Calculations on perovskite-phase SrZrO3 with Zn occupying 1 of the Sr sites in 8 formula units (zero-stress geometry, space group Pm, pseudocubic a ≤ b ≤ c, one domain, T = 0 K, clamped lattice) with GGA-PBEsol (remark: not checked against measurements; the cell is polar, so this may be a frozen ferroelectric's response; its force constants are noisier than usual) yield an induced polarization P_ind (1 MV/cm, E ∥ a, softer sense) of 2.85 μC cm⁻² and an ESD at 1 MV/cm along a (softer bias polarity) of 1.42 J/cm³.
Calculations on solute Os atoms in WC (P-6m2, #187) (Δμ_i ≤ 0 and vacancy E_f ≥ 0 as the only bounds on the rich limits, no limits from other compounds) with RPBE on r2SCAN geometries (remark: the same calculation in r2SCAN missed its lab check; this route is in doubt) yield an equilibrium E_a for C-vacancy-assisted diffusion from the ground-state site, W-rich of 11.12 eV and an equilibrium E_a for C-vacancy-assisted diffusion from the ground-state site, C-rich of 12.34 eV.
Calculations on an O atom (neighbours Ga at 1.83 Å (which has 4 O), Ga at 1.86 Å (4 O), In at 2.15 Å (6 O)) in amorphous In-Ga oxide (In:Ga = 1:5) (defect-free, quenched sample 6) with r²SCAN (remark: not checked against measurements; a learned potential made the glass) yield an initial-state O 1s core-level binding energy shift relative to the O average in the defect-free film of 0.16 eV.
Calculations on the reaction Ti* + 4 F* + H2(g) → Ti vacancy + TiHF3(g) + HF(g) at a top Ti atom (originally bonded to 4 O and 2 F) on fluorinated anatase TiO2(101) carrying 10.3 F/nm² (1.16 nm² surface cell) with ωB97M-V//r2SCAN+rVV10 (remark: r2SCAN+rVV10 missed its lab check on which materials etch) yield an overall energy of reaction per atom etched of 5.38 eV.